Calculated properties

GaY3O in Cmcm, #63 / r2SCAN / log-log slope of magnetic moment versus volume -0.74 / inverse volume compressibility 85.1 GPa
ZnRhHo in Pnma, #62 / r2SCAN / interband ε2 at 0.5 eV 70 / interband ε2 at 0.75 eV 39 / interband ε2 at 1 eV 36 / interband ε2 at 1.25 eV 29 / interband ε2 at 1.5 eV 25 / interband ε2 at 2 eV 22
AuMn2S4 in Fd-3m, #227 / r2SCAN / single-crystal elastic constant C11 95.0 GPa / single-crystal elastic constant C12 81.6 GPa / single-crystal elastic constant C44 34.9 GPa
FeBi3O6 in Cmc21, #36 / r²SCAN+U / spacing between the uppermost valence band and the next one of like spin 0.17 eV